Simulation summary

Within DFT-PBEsol, a 2D slab of LuYCl$_{6}$ (+0.75% equibiaxial in-plane strain) is found to have a lowest optical phonon frequency at Γ (imaginary shown as negative) of 53.18 1/cm.

Within DFT-PBEsol, InCuF$_{4}$ in #12 is found to have a lowest optical phonon frequency at Γ (imaginary shown as negative) of 25.84 1/cm.

Within PET-OMat-S (machine-learned potential), K3BaSe2Br in P4/mmm is found to have a lowest optical phonon frequency at Γ (imaginary shown as negative) of -29.31 1/cm.

Al$_{2}$AgCo in #123 was studied in DFT-PBEsol, where its lowest optical phonon frequency at Γ (imaginary shown as negative) equals 90.86 1/cm.

Ta$_{3}$CP$_{2}$ in #38 was studied in MACE-MPA-0 (machine-learned potential) (remark: doubtful: it relaxed to a cell whose proportions differ from the given one's by over 8%), where its lowest optical phonon frequency at Γ (imaginary shown as negative) equals -67.32 1/cm.

Within MACE-MPA-0 (machine-learned potential), Ga4Sb3Bi in Pmm2 is found to have a lowest optical phonon frequency at Γ (imaginary shown as negative) of 43.69 1/cm.

AgLi$_{4}$I$_{5}$ in #139 was studied in PET-MAD-S 1.6 (machine-learned potential), where its lowest optical phonon frequency at Γ (imaginary shown as negative) equals 30.19 1/cm.

Within PET-MAD-S 1.6 (machine-learned potential), Ti2MoN3 in I4/mmm is found to have a lowest optical phonon frequency at Γ (imaginary shown as negative) of -151.7 1/cm.

CsNaSn2Cl6 in P4/mmm was studied in PET-OMat-S (machine-learned potential), where its lowest optical phonon frequency at Γ (imaginary shown as negative) equals -89.83 1/cm.

Within MACE-MPA-0 (machine-learned potential), GaIn$_{2}$NAs$_{2}$ in #156 is found to have a lowest optical phonon frequency at Γ (imaginary shown as negative) of 41.89 1/cm.

hexagonal molybdenum phosphide (-3% (10$\bar{1}$0) biaxial strain) was studied in DFT (r2SCAN), where its lowest optical phonon frequency at Γ (imaginary shown as negative) equals 423.4 1/cm.

Within GFN1-xTB (tight binding), Ge2Si in I-4m2 is found to have a lowest optical phonon frequency at Γ (imaginary shown as negative) of 68.76 1/cm.